Computed values

r²SCAN gives the Al5MnPd4(101) surface (space group P4/mmm) (11.8 Å thick layer) a net magnetic moment μ of 0.3 Bohr magnetons per atom.